HfNbC2 (space group P4/mmm) by r2SCAN -> magnetic moment per atom 0.00 Bohr magnetons per atom
tetragonal Ba2SbH (space group P4/nmm) by HSE06 -> computed lowest direct bandgap 1.19 eV